{"compound": "gas-phase ion-pair formation e⁻ + InMe2Et → InMeEt⁺ + CH3⁻ + e⁻", "method": "CCSD(T)//ωB97X-D3(BJ)", "remark": "not checked against measurements", "thermochemical threshold Eth(0 K) [eV]": 8.42}
{"compound": "amorphous In-Ga-Zn oxide (In:Ga:Zn = 1:3:2)", "system": "In atom (neighbours O at 2.11, 2.18, 2.18, 2.22, 2.23 and 2.26 Å; nearest metal Ga at 3.06 Å; 4.13 Å from the defect) at interstitial H (charge 0; as H on metal; nearest metals Zn at 1.7 Å, Zn at 1.9 Å, Zn at 2.7 Å, In at 2.8 Å and Zn at 2.8 Å)", "method": "DFT (r2SCAN)", "remark": "a learned potential made the glass; this method's Ga and In couplings were 30 to 70% too small in two measured radicals; the isotropic part lacks core polarization; this form is never the stable one in HSE06", "isotropic hyperfine constant A_iso of ¹¹⁵In [MHz]": -18.9, "¹¹⁵In hyperfine coupling tensor principal component (smallest in magnitude) [MHz]": -17.5, "¹¹⁵In A-tensor principal value (middle by absolute value) [MHz]": -19.6, "¹¹⁵In HFCC (largest-magnitude principal component) [MHz]": -19.7}
{"compound": "β-Si₃N₄", "space_group": "#176", "system": "Siᵢ defect, charge +3, spin 1/2, about Cs symmetry, nucleus: N with 4 Si at 1.81 to 1.90 Å, 4.07 Å from the atom with the most spin", "method": "PBEsol on HSE06 geometries", "a_iso(¹⁴N) [MHz]": 1.28, "b(¹⁴N) in A∥ = a + 2b [MHz]": 0.24, "¹⁴N nuclear quadrupole coupling constant [MHz]": -0.66, "N↑ − N↓ in the atom's Voronoi cell [electrons]": 0.004}
{"compound": "amorphous SiO₂ surface at a coverage of 4.1 OH per nm²", "system": "O atom (in a molecule with no bond to the surface; bonded to C; one of 6 alike) of intact adsorbed Mo(CO)6, surface concentration Γ = 0.69 nm⁻²", "method": "HSE06 ΔSCF on r2SCAN+rVV10 geometries", "remark": "its lab check passed, but had no case like this; one small patch, and a learned potential made the glass; the surface is metastable, as it has a lower form", "O 1s XPS peak position on a binding-energy scale zeroed at the adsorbate-free surface's vacuum level and calibrated with one measured line [eV]": 539.20, "O 1s CLS relative to the substrate component [eV]": 1.03}
{"compound": "a 4-layer stack of WS2 in AbA BcB AbA BcB stacking", "system": "sites lettered from the bottom, anions in capitals, doped by two symmetric gates, carriers at 300 K, atoms held fixed, steps are vacuum above minus below, each extrapolated to the plane midway between the outermost atoms", "method": "rev-vdW-DF2", "remark": "the same calculation in r2SCAN+rVV10 missed its lab check", "out-of-plane potential step at hole sheet concentration ps = 3×10¹³ cm⁻² [mV]": -56.7, "out-of-plane potential step at hole sheet concentration ps = 1×10¹³ cm⁻² [mV]": -65.7, "out-of-plane potential step at hole sheet concentration ps = 0.3×10¹³ cm⁻² [mV]": -63.4, "electrostatic potential difference across the undoped stack [mV]": -60.9, "potential step at an electron density of 0.3×10¹³ cm⁻² [mV]": -61.2, "potential step at an electron density of 1×10¹³ cm⁻² [mV]": -56.0}
{"compound": "SiFI₃* → SiI₃* + F* on the Si-terminated tetragonal MoSi₂(112) surface", "method": "harmonic transition-state theory on optB88-vdW//rev-vdW-DF2", "remark": "the same calculation in rev-vdW-DF2 missed its lab check on barriers; an adsorbate has partly split; the path may rise further; a lower path, on which other bonds change too, may exist; the barrier may be far too high, as the path may not begin at the reactant's lowest pose; only an estimate, as no saddle converged", "lg(k_fwd/s⁻¹) at 200 °C": -9.3, "lg(k_fwd/s⁻¹) at 300 °C": -5.8, "lg(k_fwd/s⁻¹) at 400 °C": -3.2}
{"compound": "reaction Ru(dmbd)(CO)3* → Ru(CO)3* + dmbd* on Ru(0001)", "system": "dmbd: 2,3-dimethylbutadiene", "method": "optB88-vdW//rev-vdW-DF2", "remark": "the same calculation in rev-vdW-DF2 missed its lab check; the path may rise further; only an estimate, as no saddle converged", "transition-state energy relative to the gas-phase reactant [eV]": -2.32}
{"compound": "gas-phase dissociative ionization e⁻ + SiF3(NMe2) → SiF3⁺ + NMe2 + 2 e⁻", "method": "CCSD(T)//ωB97X-D3(BJ)", "remark": "not checked against measurements", "thermochemical threshold Eth(0 K) [eV]": 13.67}
{"compound": "PtCl₂(CO)* → PtCl₂* + CO* on Si-terminated PtSi(011) (b < a < c)", "method": "harmonic transition-state theory on r2SCAN+rVV10//rev-vdW-DF2", "remark": "the same calculation in rev-vdW-DF2 missed its lab check on barriers", "lg(k_fwd/s⁻¹) at 200 °C": 0.0, "lg(k_fwd/s⁻¹) at 300 °C": 2.6, "lg(k_fwd/s⁻¹) at 400 °C": 4.3, "300 °C reverse rate constant per site at unit coverages, log10(k/s⁻¹)": 4.6}
{"compound": "gas-phase DI channel e⁻ + SnCl₂(OH₂) → 2e⁻ + SnCl(OH₂)⁺ + Cl", "method": "B2GP-PLYP-D3(BJ)//ωB97X-D3(BJ)", "remark": "not checked against measurements", "thermochemical threshold Eth(0 K) [eV]": 10.39}
{"compound": "hydrogenated amorphous silicon carbonitride (SiCN:H) with 39% H (modelled as Si36N22C28H54)", "system": "reaction Si-N + HCl → Si-Cl + H-N of one molecule with one Si-N bond, at one 1.77 Å bond picked for a low transition state, with the attacked Si bonded to 1 H, 1 N and 2 C, and the leaving N to 1 H and 2 Si at angles of 114° and 121° to the bond, with the molecule beside it, before it reacts", "method": "r2SCAN+rVV10", "remark": "the glass is a bond-switching model", "net charge on the attacked Si by Bader partitioning [e]": 2.84, "Bader charge of the leaving nitrogen [e]": -1.94, "Bader effective charge of the Cl atom originating from the molecule [e]": -0.38, "atoms-in-molecules (AIM) net charge of the transferred hydrogen [e]": 0.32}
{"compound": "N on O's site in amorphous In-Ga-Zn oxide (In:Ga:Zn = 2:1:2)", "system": "at an O site originally bonded to Ga at 1.90 Å, In at 2.04 Å, In at 2.11 Å", "method": "DFT (r2SCAN)", "remark": "a learned potential made the glass; not checked against measurements, and a related check on crystals missed; one site in one model", "ΔE for filling V_O with ½N₂ (q = 0 → -1, EF = E_CBM, negative if favorable) [eV]": 0.85, "ΔE for filling V_O with ½N₂ (q = +2 → -1, EF = E_CBM, negative if favorable) [eV]": 1.36}
{"compound": "clean anatase TiO₂(101) surface", "system": "ordered monolayer of the carboxylic acid C13H10O2 (R-COOH → RCOO* + H*, R = biphenyl-4-yl, H* on a surface anion), Γ = 3.45 molecules nm⁻², 2/cell", "method": "rev-vdW-DF2", "remark": "this kind of calculation missed its lab check; protons moved, so the layer isn't quite the equation's product", "molecular layer thickness, taken as the vertical distance from the uncoated surface's top atom to the layer's top atom, H not counted [Å]": 8.8}
{"compound": "gas-phase dissociative ionization e⁻ + SiH3(NHMe) → SiH3 + NHMe⁺ (rearranged) + 2 e⁻", "method": "B2GP-PLYP-D3(BJ)//ωB97X-D3(BJ)", "remark": "not checked against measurements", "thermochemical threshold Eth(0 K) [eV]": 10.00}
{"compound": "reduced-density amorphous InGaZnO₄ (ρ = 5.53 g cm⁻³)", "system": "In atom (neighbours O at 2.08, 2.10 and 2.24 Å; H at 1.68 Å; nearest metal In at 3.37 Å; 1.68 Å from the defect) at an O vacancy holding one H (charge 0; as H on metal; the missing O was bonded to 2 In and 1 Zn; nearest metals In at 1.9 Å, In at 2.3 Å, Zn at 2.4 Å, In at 3.2 Å and Zn at 3.3 Å)", "method": "HSE06 on r2SCAN geometries", "remark": "a learned potential made the glass; this form is never the stable one in HSE06", "s-like net spin within the atom's PAW radius [electrons]": -0.005, "spin-up minus spin-down p occupancy of the atom's PAW sphere [electrons]": 0.003, "l = 2 spin population in the atom's PAW augmentation sphere [electrons]": 0.005}
{"compound": "gaseous TaCl4(SH)", "method": "PBE0-D3(BJ)", "molecular dipole moment [D]": 0.65, "HOMO level [eV]": -8.38, "calculated energy difference between the LUMO and the HOMO [eV]": 4.73, "E_ZPVE [kJ mol⁻¹]": 39.9, "standard-state entropy at 298 K [J/(mol K)]": 420, "harmonic IR peak position of the most intense band [cm^-1]": 370}
{"compound": "tetragonal CuAl₂", "space_group": "#140", "system": "Ge_{Cu} defect", "method": "DFT (r2SCAN)", "relaxation volume in a 192-site supercell [Å^3]": 8.7, "minimum interatomic distance between the defect atom and Cu [Å]": 2.39}
{"compound": "(-111)-oriented monoclinic ZrO₂ after surface hydroxylation (4.5 × 10¹⁴ OH/cm² in bridging sites)", "system": "N atom (in C4H12NSi; bonded to 2 C and Si, and to Zr of the surface) of the adsorbed product of the step O-H* + SiH2(NEt2)2 → O-SiH2(NEt2)* + HNEt2, surface concentration Γ = 0.75 nm⁻²", "method": "r2SCAN on r2SCAN+rVV10 geometries", "remark": "the product may have lower forms", "Bader atomic charge q(N) in the electronic ground state [e]": -1.52, "Bader charge of N with the core hole (hole charge included) [e]": -1.32, "ΔN_Bader of the adsorbate (core-hole state minus ground state, overestimates charge transfer)": 0.17}
{"compound": "amorphous In-Ga-Zn-O (In:Ga:Zn = 3:1:1)", "system": "O atom (bonded to 4 In at 2.16 to 2.29 Å), sample 4, generated by quenching, no defect introduced", "method": "r2SCAN with semicore states", "remark": "such values missed their lab check; a learned potential made the glass", "¹⁷O quadrupole coupling constant (C_Q) [MHz]": 1.92}
{"compound": "tetragonal KIn₄", "space_group": "#139", "system": "r2SCAN-relaxed structure", "method": "r2SCAN + SOC", "ballistic conductance per unit area across the (001) plane [×10¹⁵ S/m²]": 0.164, "ballistic conductance per unit area across the (100) plane [×10¹⁵ S/m²]": 0.385, "ballistic conductance per unit area across the (110) plane [×10¹⁵ S/m²]": 0.365, "ballistic conductance per unit area across the (101) plane [×10¹⁵ S/m²]": 0.365, "ballistic conductance per unit area across the (111) plane [×10¹⁵ S/m²]": 0.354}
{"compound": "orthorhombic YRuB₂", "space_group": "#62", "system": "crystal structure from r2SCAN, cell edges b, a, c in order of increasing length", "method": "LAK + Boltzmann transport with a constant relaxation time", "remark": "the same calculation in r2SCAN missed its lab check on Hall coefficients for a constant mean free path", "weak-field ordinary Hall coefficient at 295 K with the magnetic field along the a axis [×10⁻¹⁰ m³/C]": 5.45, "ordinary low-field Hall coefficient RH for B ∥ b at 295 K (negative for electrons) [×10⁻¹⁰ m³/C]": 7.19, "low-field ordinary Hall coefficient RH at 295 K for B ∥ c [×10⁻¹⁰ m³/C]": 6.04, "ordinary ⟨RH⟩ (295 K, B → 0, orientation average) [×10⁻¹⁰ m³/C]": 6.23}
{"compound": "Ni(CH₃CH(CH₃)NCHCHNC(CH₃)CH₃) adsorbed on Ni/Si-terminated NiSi(111)", "method": "optB88-vdW//rev-vdW-DF2", "remark": "the same calculation in rev-vdW-DF2 missed its lab check", "formation energy w.r.t. Ni(s) + CH₄(g) + NH₃(g) + H₂(g) [eV]": 5.28}
{"compound": "gas-phase reaction Mo(NtBu)2(StBu)2 → Mo(NtBu)2(StBu) + StBu", "method": "ωB97M(2)//PBE0-D3(BJ)", "remark": "not checked against measurements", "bond strength as the dissociation enthalpy at T = 298 K [kJ mol⁻¹]": 346.3}
{"compound": "hydroxylated alpha-phase Al₂O₃ (0001) with 15.3 × 10¹⁴ bridging OH groups per cm²", "system": "Al atom (bonded to 3 C, and to O of the surface) of intact adsorbed AlEt3, surface concentration Γ = 0.73 nm⁻²", "method": "HSE06 ΔSCF on r2SCAN+rVV10 geometries", "remark": "its lab check passed, but had no case like this; its calibration, in a metal, may not carry over", "Al 2p3/2 XPS peak position on a binding-energy scale zeroed at the adsorbate-free surface's vacuum level and calibrated with one measured line [eV]": 76.57}
{"compound": "amorphous In-Ga-Zn-O (In:Ga:Zn = 1:4:1)", "system": "In atom (bonded to 5 O at 2.08 to 2.22 Å), sample 2, generated by quenching, no defect introduced", "method": "HSE06 on r2SCAN geometries", "remark": "such values missed their lab check, which had only other elements; a learned potential made the glass", "¹¹⁵In C_Q [MHz]": -214}
{"compound": "breakdown of Mo(PF₂)₂(PF₃)₃ already adsorbed on molybdenum (110) into Mo(PF₂)(PF₃)₃* and PF₂*", "method": "optB88-vdW//rev-vdW-DF2", "remark": "this method puts whole depositions too far uphill; a bond is so stretched that an adsorbate may be little more than its pieces", "reaction energy for separately adsorbed reactants and products [eV]": -0.09}
{"compound": "SiHOC(CF₃)(CHC(CF₃)(O))* → hfac* + SiH* on Ir(111)", "system": "hfac: hexafluoroacetylacetonate", "method": "optB88-vdW//rev-vdW-DF2", "remark": "the same calculation in rev-vdW-DF2 missed its lab check", "transition-state energy relative to the adsorbed reactant [eV]": 0.64}
{"compound": "uncharged aqueous species [BaCl(OH)(H₂O)₇]", "system": "distorted tricapped trigonal prismatic, singlet", "method": "ωB97M-V/SMD//B3LYP-D4 with no outer waters", "Wiberg index for the barium–chlorine bond": 0.08, "Wiberg bond index for Ba–O(aqua)": 0.04}
{"compound": "clean Si-Co-Si trilayer-terminated CoSi₂(111)", "system": "C atom (bonded to H, 2 C and Co; one of 5 alike) of intact adsorbed CoCp(CO)2, surface concentration Γ = 0.91 nm⁻²", "method": "RPBE ΔSCF on r2SCAN+rVV10 geometries", "remark": "not checked against measurements; partly dissociated, with a bond stretched by over 18%", "core-level C 1s binding-energy shift (relative to C bonded to H, 2 C and Co in gaseous CoCp(CO)2, after adding the adsorbate-free surface's work function) [eV]": -0.99}
{"compound": "gaseous VCp", "system": "name: (cyclopentadienyl)vanadium", "method": "CCSD(T)//ωB97X-D3(BJ)", "remark": "not checked against measurements; a ground state's spin is unsure", "adiabatic EA [eV]": 0.31, "first VDE of the corresponding monoanion [eV]": 0.30}
{"compound": "alpha-quartz GeO₂", "space_group": "#152", "system": "N_{O} defect, charge 0, spin 1/2, about C1 symmetry, nucleus: Ge with 3 O at 1.74 to 1.75 Å and 1 N at 1.82 Å, 1.82 Å from the atom with the most spin, mean of 2 alike", "method": "r2SCAN on HSE06 geometries", "nuclear quadrupole coupling constant CQ of ⁷³Ge [MHz]": 17.6, "N↑ − N↓ in the atom's Voronoi cell [electrons]": -0.001}
{"compound": "polar orthorhombic (Pca21) ZrO2 with Er on 12.5% of the cation sites and compensating vacancies on 3.12% of the O sites", "system": "stress-free, one quasi-random Zr28Er4O62 cell", "method": "r2SCAN+rVV10", "remark": "not checked against measurements; a more distorted form of the stress-free polar phase is lower", "BH [GPa]": 208, "Hill average of the shear modulus, μH [GPa]": 92}